{"formula": "Ca2IrZnC", "sg": "P4/mmm", "xc": "HSE06", "D(E) averaged from about 0.2 eV below to about 0.2 eV above EF [states/eV per atom]": 0.311, "GH [GPa]": 46.32, "polycrystalline Young's modulus (Hill) [GPa]": 116.2, "elastic stiffness constant C11 [GPa]": 136.0, "elastic stiffness constant C12 [GPa]": 10.13, "elastic stiffness constant C13 [GPa]": 24.64}